Calculations on PdAgAu6 in P4/mmm, No. 123 with DFT-r2SCAN (remark: metallic, and in good metals electrons carry most of the heat) yield a bulk-to-shear modulus ratio of 5.75, a longitudinal speed of sound of 3.31 km s⁻¹, a shear wave velocity of 1.25 km s⁻¹, a mean sound speed of 1.41 km s⁻¹, a Debye temperature TD of 163 K and an amorphous limit of the lattice thermal conductivity of 0.49 W m⁻¹ K⁻¹.
Calculations on Ta5GaB2 in I4/mcm, No. 140 with DFT-r2SCAN (remark: metallic, and in good metals electrons carry most of the heat) yield a bulk-to-shear modulus ratio of 1.51, a longitudinal speed of sound of 5.54 km s⁻¹, a shear wave velocity of 3.28 km s⁻¹, a mean sound speed of 3.64 km s⁻¹, a Debye temperature TD of 446 K and an amorphous limit of the lattice thermal conductivity of 1.1 W m⁻¹ K⁻¹.
Calculations on TaNb2In in Cmmm, No. 65 with DFT-r2SCAN (remark: metallic, and in good metals electrons carry most of the heat) yield a bulk-to-shear modulus ratio of 3.15, a longitudinal speed of sound of 4.59 km s⁻¹, a shear wave velocity of 2.17 km s⁻¹, a mean sound speed of 2.44 km s⁻¹, a Debye temperature TD of 273 K and an amorphous limit of the lattice thermal conductivity of 0.70 W m⁻¹ K⁻¹.
With r2SCAN+rVV10, we obtain for BaCa2Sb2 in P-3m1 a bulk-to-shear modulus ratio of 1.75, a longitudinal speed of sound of 3.83 km s⁻¹, a shear wave velocity of 2.18 km s⁻¹, a mean sound speed of 2.42 km s⁻¹, a Debye temperature TD of 214 K and an amorphous limit of the lattice thermal conductivity of 0.40 W m⁻¹ K⁻¹.